First-principles data

At the DFT-r2SCAN level, LaNi3Cu2 in P6/mmm, hexagonal shows a density of states within about 0.4 eV of the Fermi level of 0.652 states/eV per atom.